Computed values

formula & symmetry & functional & result \\
\hline
LaCeAg2O2Te2 & P4mm & r2SCAN & electron density-of-states effective mass 6.5 m_0; effective density of states for electrons at T = 300 K 4.1e+20 cm^-3; splitting between the lowest CB and the next like-spin CB 0.00 eV; mdh* 18 m_0; effective DOS Nv (T = 300 K) 2e+21 cm^-3; energy separation to the next valence band of the same spin 0.80 eV \\
Sc₄In & I4/mmm & r2SCAN & largest local spin moment inside an integration sphere 0.61 μ_B \\
Mg4N2S & Cmcm & r2SCAN & electron m* (∥ b) 0.23 m_0; electron effective mass me* along the c direction 0.23 m_0; electron effective mass along a 0.24 m_0 \\
LiGdPt₄ & F4̄3m & r2SCAN & ε″ (interband, 0.5 eV) 52; ε″ (interband, 0.75 eV) 40; ε″ (interband, 1 eV) 36; ε″ (interband, 1.25 eV) 38; ε″ (interband, 1.5 eV) 32; ε″ (interband, 2 eV) 22 \\
PdPtSbO₆ & C2/c & r2SCAN & closest Sb–O contact distance 1.98 angstrom; closest Pt–O contact distance 1.99 angstrom; closest Pd–O contact distance 2.05 angstrom \\
Mg₆Ir₃Zn & C2/m & r2SCAN & real part of the dielectric function at 633 nm 0.12; imaginary dielectric function ε2(633 nm) 15 \\
La₅CoSb₂ & Pbam & r2SCAN+rVV10 & average Bader volume of La 26.9 Å³; average Bader volume of Co 27.7 Å³; average Bader volume of Sb 41.0 Å³ \\
Ba₇Sr₈ & P4₂/mnm & r2SCAN & ΔHf 0.03 eV atom⁻¹ \\
Ir₈Cu & I4/mmm & r2SCAN & free-carrier plasma energy without interband screening 4.81 eV; minimum Drude plasma frequency over polarization directions 4.69 eV; plasmonic FOM (−Re ε/Im ε) at 633 nm 0.64; solar absorptance of an opaque sample 22 %; VLT (10 nm film) 10 %; width of the hyperbolic frequency range 0.00 eV \\
TiTaZn & Cmme & r2SCAN & total DOS at the Fermi energy calculated with SOC 0.87 per eV per atom; cohesive energy per atom with spin-orbit coupling (SOC) 4.60 eV atom⁻¹ \\
La₂NiPdC & P4/mmm & r2SCAN & mean net atomic charge of La from Bader analysis 1.50 e; mean net atomic charge of Ni from Bader analysis -0.21 e; mean net atomic charge of Pd from Bader analysis -1.33 e; mean net atomic charge of C from Bader analysis -1.47 e \\
Pt8Zn2Ge & C2/m & r2SCAN & free-carrier plasma energy without interband screening 3.74 eV; minimum Drude plasma frequency over polarization directions 3.53 eV; energy of the lowest plasmon mode 22.33 eV; plasmonic FOM (−Re ε/Im ε) at 633 nm 0.27; solar absorptance of an opaque sample 36 %; VLT (10 nm film) 20 % \\
La₃Cu₂Zn & P4/mmm & r2SCAN & mean net atomic charge of La from Bader analysis 1.18 e; mean net atomic charge of Cu from Bader analysis -1.22 e; mean net atomic charge of Zn from Bader analysis -1.11 e \\
MgZn₂Ti₃O₈ & C2/m & r2SCAN+U shifted to the HSE06 gap & refractive index at 589 nm for light polarized along b 2.59; RI at 589 nm (vibration direction 18° from a) 2.70; refractive index at 16° from [001] at a wavelength of 589 nm 2.03 \\
RaAgO₂ & P4/mmm & r2SCAN & modulus of the oxygen nuclear quadrupole coupling e²Qq/h 10.7 MHz; highest O NQR frequency 3.18 MHz \\
Ta2V4C3As3 & C2/c & r2SCAN & tantalum electric field gradient (Vzz) -0.80 ×10²¹ V/m²; asymmetry parameter η of the Ta EFG tensor 0.90; modulus of the tantalum nuclear quadrupole coupling e²Qq/h 61.0 MHz; highest Ta NQR frequency 11.9 MHz \\